MoO2Br2(ads) → MoO2Br(ads) + Br(ads) on Mo(321) at a H precoverage of 10.8 nm⁻², 1.11 nm² cell by optB88-vdW//rev-vdW-DF2 (remark: the same calculation in rev-vdW-DF2 missed its lab check on clean surfaces' barriers; the layer rearranges into a higher form than its reference, and a lower one may exist) → apparent activation energy relative to the gas-phase reactant -4.66 eV
the reaction Mo((CH3)3CN)2(N(CH3)2)2* → Mo((CH3)3CN)2(CH3NCH2)(N(CH3)2)* + H* on Si-terminated tetragonal MoSi2(112) precovered with 3.6 I per nm², 1.65 nm² cell by optB88-vdW//rev-vdW-DF2 (remark: the same calculation in rev-vdW-DF2 missed its lab check on clean surfaces' barriers; any barrier to entering the layer is left out) → apparent activation energy relative to the gas-phase reactant -1.12 eV
decomposition of adsorbed SiH3N(C(CH3)(NCH(CH3)2))(CH(CH3)2) to adsorbed N,N'-diisopropylacetamidinate and adsorbed SiH3 on Cu(111), iPr-amd: N,N'-diisopropylacetamidinate by optB88-vdW//rev-vdW-DF2 (remark: the same calculation in rev-vdW-DF2 missed its lab check) → apparent activation energy relative to the gas-phase reactant -0.39 eV
reaction Ir(acac)(CO)2* → Ir(CO)2* + acac* on Ir(211) precovered with 1.6 acac per nm², 1.82 nm² cell, acac: acetylacetonate by r²SCAN+rVV10//rev-vdW-DF2 (remark: the same calculation in rev-vdW-DF2 missed its lab check on clean surfaces' barriers; the layer has a lower arrangement that the search missed; the barrier may be too high, as the path starts above the reactants' lowest state; the layer rearranges into a higher form than its reference, and a lower one may exist; the search may have missed a lower arrangement of the layer) → apparent activation energy relative to the gas-phase reactant -3.74 eV, change in transition-state energy from the clean surface, with both energies relative to the gas 1.25 eV
RhF6(ads) → RhF5(ads) + F(ads) on Rh(111) at an Al precoverage of 11.9 nm⁻², 1.01 nm² cell by rev-vdW-DF2 (remark: this method missed its lab check on clean surfaces' barriers; the search may have missed a lower arrangement of the layer; further bonds break past the saddle) → apparent activation energy relative to the gas-phase reactant -8.60 eV, change in transition-state energy from the clean surface, with both energies relative to the gas -4.83 eV
reaction Pt(CH3)3(Cp)* → Pt(CH3)2(Cp)* + CH3* on Si-terminated PtSi(011) (axes b < a < c) precovered with 5.7 Cl per nm², 1.58 nm² cell by RPBE//rev-vdW-DF2 (remark: the surface itself rearranges) → apparent activation energy relative to the gas-phase reactant 1.92 eV
reaction TaI5* → TaI4* + I* on Al-terminated Al3Ta(110) precovered with 3.6 CH3CH(CH2)CH3 per nm², 1.4 nm² cell by r²SCAN+rVV10//rev-vdW-DF2 (remark: the same calculation in rev-vdW-DF2 missed its lab check on clean surfaces' barriers; the layer rearranges into a higher form than its reference, and a lower one may exist; any barrier to entering the layer is left out; the top lies below the separated reactants or products) → apparent activation energy relative to the gas-phase reactant -0.67 eV
splitting of surface-bound SiHCl3 into surface-bound SiHCl2 and Cl on the Ni/Si-terminated (111) face of NiSi already carrying 1.7 CH2CHCH2 adsorbates per square nanometer, 1.16 nm² cell by optB88-vdW//rev-vdW-DF2 (remark: the same calculation in rev-vdW-DF2 missed its lab check on clean surfaces' barriers; any barrier to entering the layer is left out; the saddle is mainly another motion than the bond's breaking) → apparent activation energy relative to the gas-phase reactant -0.28 eV
reaction RuCp2* → Ru(Cp)* + (Cp)* on Ru(10-15) precovered with 1.8 (Cp) per nm², 1.69 nm² cell by optB88-vdW//rev-vdW-DF2 (remark: the same calculation in rev-vdW-DF2 missed its lab check on clean surfaces' barriers) → apparent activation energy relative to the gas-phase reactant -2.36 eV
reaction SiH3CH3* → CH3* + SiH3* on Si-terminated MnP-type RhSi(011) (axes b < a < c) precovered with 10.1 F per nm², 1.58 nm² cell by RPBE//rev-vdW-DF2 (remark: the layer has a lower arrangement that the search missed; the saddle has no imaginary mode on a rigid slab; the surface itself rearranges; counts from the reactant's rearranged layer; the top may be too high, as its layer is in a higher form than the reactant's; may include a further rebuilding of the surface) → apparent activation energy relative to the gas-phase reactant 2.09 eV
reaction Co(iPr-dad)2* → Co(iPr-dad)* + iPr-dad* on Si-terminated CoSi2(111) precovered with 6.1 H per nm², 1.49 nm² cell, iPr-dad: 1,4-diisopropyl-1,4-diazabutadiene by r²SCAN+rVV10//rev-vdW-DF2 (remark: the same calculation in rev-vdW-DF2 missed its lab check on clean surfaces' barriers; a structure isn't fully relaxed; any barrier to entering the layer is left out) → apparent activation energy relative to the gas-phase reactant -0.10 eV
reaction AlH3(N(CH3)3)* → AlH2(N(CH3)3)* + H* on Al-terminated Al3Ti(110) precovered with 3.6 CH3CH(CH3)O per nm², 1.4 nm² cell by RPBE//rev-vdW-DF2 (remark: the layer rearranges into a higher form than its reference, and a lower one may exist; the top lies below the separated reactants or products) → apparent activation energy relative to the gas-phase reactant 1.11 eV, change in transition-state energy from the clean surface, with both energies relative to the gas 1.58 eV
the reaction Ti(CH3)2Cp2* → Ti(cyclo[CCHCHCHCH])(CH3)2(Cp)* + H* on Si-terminated C54-TiSi2(111) precovered with 13.2 H per nm², 1.82 nm² cell by r²SCAN+rVV10//rev-vdW-DF2 (remark: the same calculation in rev-vdW-DF2 missed its lab check on clean surfaces' barriers; the layer has a lower arrangement that the search missed; the surface itself rearranges; counts from the reactant's rearranged layer; the top may be too high, as its layer is in a higher form than the reactant's; the search may have missed a lower arrangement of the layer; may include a further rebuilding of the surface) → apparent activation energy relative to the gas-phase reactant 1.10 eV, change in transition-state energy from the clean surface, with both energies relative to the gas 0.70 eV
reaction AlH2(EtCp)* → AlH2* + (EtCp)* on Al/Ru-terminated RuAl(110) by rev-vdW-DF2 (remark: this method missed its lab check; close to its periodic image, so may depend on the cell's size; the barrier may be too low, as DFT didn't follow the whole path) → apparent activation energy relative to the gas-phase reactant -3.18 eV
SiCl4* → SiCl3* + Cl* step on Mo3Si(110) with Si termination and 4.4 Cl per nm² preadsorbed, 1.35 nm² cell by r²SCAN+rVV10//rev-vdW-DF2 (remark: the same calculation in rev-vdW-DF2 missed its lab check on clean surfaces' barriers; any barrier to entering the layer is left out; DFT didn't follow the whole path) → apparent activation energy relative to the gas-phase reactant -0.27 eV
SiCl2* → SiCl* + Cl* on O-precovered Co/Si-terminated CoSi(100) (10.2 O/nm²), 1.17 nm² cell by optB88-vdW//rev-vdW-DF2 (remark: the same calculation in rev-vdW-DF2 missed its lab check on clean surfaces' barriers; the saddle has no imaginary mode on a rigid slab; the surface itself rearranges; counts from the reactant's rearranged layer; may include a further rebuilding of the surface; any barrier to entering the layer is left out; the top lies below the separated reactants or products) → apparent activation energy relative to the gas-phase reactant -2.28 eV